Simulation summary

At the harmonic transition-state theory on rev-vdW-DF2 level, the reaction Pt(CH3)2(CO)2* → Pt(CH3)(CO)2* + CH3* on Si-terminated PtSi(011) (axes b < a < c) precovered with 15.8 Si per nm² (1.58 nm² of surface per periodic cell) (remark: this method missed its lab check on clean surfaces' barriers; the surface itself rearranges; the barrier may be too high, as the path starts above the reactants' lowest state; the search may have missed a lower arrangement of the layer; may be too fast, as any rise to the separated fragments isn't counted) shows a base-10 logarithm of the forward reaction rate constant in s⁻¹ at 200 °C of 5.3, a base-10 logarithm of the forward reaction rate constant in s⁻¹ at 300 °C of 6.4 and a base-10 logarithm of the forward reaction rate constant in s⁻¹ at 400 °C of 7.1.
At the r2SCAN-D4//ωB97X-D3(BJ) level, the gas-phase dissociative ionization e⁻ + MgCp(tBu) → Mg(tBu)⁺ + Cp + 2 e⁻ (remark: not checked against measurements) shows a thermochemical onset at 0 K of 9.68 eV.
At the r²SCAN level, polar o-ZrO2 co-doped on the cation sublattice with Ba (6.25%) and Ta (12.5%) (fully relaxed, one Zr26Ta4Ba2O64 SQS, uniform shift-across (SA) switching path through Pbcm, O passing through the cation planes) (remark: not checked against measurements) shows an activation barrier for ferroelectric switching of 90.4 meV per formula unit, an energy of the polarization-reversed state with respect to the starting state, for a fixed dopant arrangement of 2.0 meV per formula unit and a P_s = ΔP/2 along the c axis of 66.5 μC cm⁻².
At the HSE06 ΔSCF on r2SCAN+rVV10 geometries level, an I atom (in I3Ti; bonded to Ti, and to Hf of the surface) of reacted TiI4 (split into I3Ti (on Hf and O) and I (on Hf)) on bare (-111) surface of monoclinic HfO2 (adsorption density 0.76 nm⁻²) (remark: its lab check passed, but had no case like this; other products may be lower) shows an I 3d5/2 core-level binding energy (CLBE, from the surface's pre-adsorption vacuum level, aligned to one measured peak) of 624.84 eV.
At the HSE06 level, a single silicon vacancy near the boundary between SiO2 and (110) Si0.75Ge0.25 epitaxially strained to Si (in the Si0.75Ge0.25, 8.5 Å away from interface 2, site bonded to 1 germanium and 3 silicon atoms) (remark: one site in one model; a nearby site is lower; a lower state of another sort isn't counted; this method missed its lab check) shows an energy of the 0/-1 transition level relative to the valence-band edge of Si0.75Ge0.25 of 0.52 eV, an E_C − E_t (0/-1, Si0.75Ge0.25) of 0.37 eV, a trap energy E_T − E_V for the 0/-1 transition, with respect to the a-SiO2 valence band of 4.38 eV, an E_C − E_t (0/-1, a-SiO2) of 3.10 eV, an energy of the -1/-2 transition level relative to the valence-band edge of Si0.75Ge0.25 of 0.87 eV and an E_C − E_t (-1/-2, Si0.75Ge0.25) of 0.02 eV.
According to r2SCAN+rVV10, the reaction La-O + H2S → La-SH + H-O of one molecule with one La-O bond in La2Si2O7 (amorphous) (attack at La in 8-fold O coordination, breaking a typical 2.51 Å bond to O, which has 1 Si and 3 La nearest neighbors and bond angles of 103°, 106° and 118° with that bond) (remark: this method missed its lab check on reaction energies; a learned potential made the glass; other bonds change too; the search is unsure in glasses with a metal; the molecule splits at another bond first; the attacked bond doesn't fully break; counted from a lower form of the glass) has a ΔG_r (T = 25 °C, p_i = 1 bar for every gas) of 1.34 eV, a ΔG_r (T = 400 °C, p_i = 1 bar for every gas) of 1.98 eV and a ΔG_r (T = 900 °C, p_i = 1 bar for every gas) of 2.80 eV.
According to r²SCAN, an O atom (bonded to 2 In and 1 Ga at 1.84 to 2.21 Å) in amorphous In-Ga-Zn oxide (In:Ga:Zn = 2:3:1) (defect-free, quenched sample 6) (remark: such values missed their lab check; a learned potential made the glass) has a ¹⁷O NMR quadrupolar coupling parameter C_Q of 5.59 MHz and a quadrupolar asymmetry parameter η_Q of 0.58.
At the r²SCAN level, an O atom (bonded to 3 Ga; 2.86 Å from the defect) at interstitial H (charge -1; as H on metal; nearest metals Ga at 1.5 Å, Ga at 2.5 Å, Ga at 2.8 Å, Ga at 3.0 Å and Ga at 3.2 Å) in a-Ga2O3 (remark: not checked against measurements; a learned potential made the glass; usually not the lowest form at this charge; includes a lasting rearrangement of the glass; without the cell's charged background, about 0.2 eV higher per unit of positive charge; with the core hole its sign may differ) shows an O 1s XPS binding energy shift (initial-state approximation) referenced to the mean of all O sites in the defect-free film of 0.54 eV and a ΔE_B(O 1s, initial state) with respect to the same site in the defect-free cell of -0.10 eV.
According to r2SCAN + transition-state theory, interstitial molecular N2 in amorphous InGaZnO4 quenched at 3 K/ps (mean over sites beside voids) (remark: a learned potential made the glass; not checked against measurements; a lower hop is often missed; one hop doesn't show how mobile it is) has a log10 of the lowest-barrier hop rate per second for N2 migration, charge 0, at 100 °C of -9.9, a log10 of the lowest-barrier hop rate per second for N2 migration, charge 0, at 250 °C of -3.3 and a log10 of the lowest-barrier hop rate per second for N2 migration, charge 0, at 400 °C of 0.3.
At the optB88-vdW on rev-vdW-DF2 geometries level, an ordered monolayer of the carboxylic acid C11H5F17O2 (R-COOH → RCOO* + ½ H2, R = 1H,1H,2H,2H-perfluorodecyl) on clean RuAl(110) (coverage 2.66 molecules nm⁻², 1 per surface cell) (remark: not checked against measurements; r2SCAN+rVV10's magnetism here may be an artefact; noisy by about 0.05 eV) shows a bare-substrate work function of 4.91 eV.
According to ωB97M-V/SMD//B3LYP-D4, the second transition state in the aqueous cleavage of the Si-B bond of SiF3-BH3⁻ (a cluster model of boron-doped silicon) by F⁻ (3 further explicit waters, etchant at 1 mol/L, associative path; at this point: H transfer) (remark: continuum solvation is poor at so high a charge) has a Wiberg bond order between the central Si and the leaving B of 0.68, a partial charge on the central Si from IAO population analysis of 1.78 e and an IAO partial charge of the leaving boron atom of -0.74 e.
According to PBE0-D4//rev-vdW-DF2, solid Pt(C8H5F3NO)2 (C8H5F3NO has SMILES [O-]C(=Cc1ccccn1)C(F)(F)F) (crystal of discrete molecules packed in P-1, 2 f.u. in the primitive cell) (remark: the same calculation in rev-vdW-DF2 missed its lab check on differences between like compounds; melting and decomposition are ignored; this method overstates metal-organics' vapor pressures, on average over tenfold) has a decadic logarithm of the saturation pressure p_sat in Pa at 25 °C of -6.1, a decadic logarithm of the saturation pressure p_sat in Pa at 150 °C of 0.9, a decadic logarithm of the saturation pressure p_sat in Pa at 200 °C of 2.7, a decadic logarithm of the saturation pressure p_sat in Pa at 250 °C of 4.1 and a solid–vapour equilibrium temperature at 1 Torr of 456 K.
According to DD-PBE0 on HSE06 geometries, a boron–oxygen defect pair (BSi–ON) in Si2N2O (disilicon dinitride oxide) in Cmc2_1 (charge +1, spin 1/2, about C1 symmetry, nucleus: O with 2 Si at 1.61 to 1.66 Å, 2.73 Å from the atom with the most spin) has an isotropic hyperfine interaction with the oxygen-17 nucleus of -9.23 MHz, an anisotropic part b of the ¹⁷O hyperfine interaction (A∥ = a_iso + 2b) of -3.58 MHz, a quadrupolar coupling constant χ of oxygen-17 of -5.61 MHz and an atomic spin population (Voronoi partitioning) of 0.018 electrons.
According to RPBE on r2SCAN geometries, Na migration by the vacancy mechanism in NbB2 in P6/mmm (on Nb's site, paired with a vacancy of Nb) (remark: not checked against measurements; activation energies built on it missed their lab check) has an activation energy for migration within the (001) plane of 6.15 eV, an upper bound on the 3D migration barrier of 8.33 eV and a highest saddle-point energy for solute jumps, relative to the most stable solute–vacancy pair of 2.97 eV.
According to r2SCAN ΔSCF on r2SCAN+rVV10 geometries, a C atom (in C5H5; bonded to H and 2 C; one of 4 alike) of the adsorbed product of the step RuCp2 → Ru(C5H5)* + C5H5* on clean Al(111) surface (adsorption density 0.91 nm⁻²) (remark: its lab check passed, but had no case like this; the product may have lower forms) has an E_B(C 1s) (E_F = 0, calibrated to one experimental line) of 284.18 eV.
At the r2SCAN+rVV10 level, SiMe3Cl adsorbed on Si(111), with one OH on each top Si atom (non-dissociative adsorption, θ = 0.87 nm⁻²) (remark: an idealized termination) shows a shortest O-H···Cl hydrogen bond length, from surface H to acceptor Cl of 2.40 angstrom and a largest Δd(Si-Cl) on adsorption of 0.019 angstrom.